Simulation summary

revPBE gives a (001)-oriented film of AuGa (ca. 10 Å thick) a density of states within about 0.2 eV of the Fermi level of 0.475 states/eV per atom. rev-vdW-DF2 predicts that Ti2CuAl (space group No. 47) has a density of states within about 0.2 eV of the Fermi level of 0.972 states/eV per atom and a mean Fermi velocity of 3.136 10⁵ m/s. PW91 gives a (111) film of Zr (about 10 Å thick) a density of states within about 0.2 eV of the Fermi level of 1.520 states/eV per atom. LDA predicts that a (100) slab of Ni2Al5 (space group No. 12) (thickness t = 8.9 Å) has a density of states within about 0.2 eV of the Fermi level of 0.350 states/eV per atom.